Calculations on a neutral V_Tl center in TlGaF6 (space group R-3, rhombohedral) (vs. pure elements, 32 atoms/cell) with DFT-LDA (remark: doubtful: it includes the strain energy of another functional's geometry) yield a formation energy of 11.51 eV.